Calculated properties

Q: What does RPA, on RPBE's structures give for the (011) surface of MnP-type PtGe (space group Pnma) (sites: 1)?
A: The H adsorption energy (RPA) is -0.22 eV, the RPA adsorption energy of CO is -0.35 eV and the RPA adsorption energy of H relative to that of CO is 0.13 eV.

Task: estimate the DFT-r2SCAN result for the platinum copper antimonide Pt₄Cu₃Sb (space group I4/mmm).
Answer: crystal density 15.64 g/cc, E_compound − E_competing phases 24 meV/atom, cohesive energy 4.83 eV/atom and density of states at the Fermi level 0.31 per eV per atom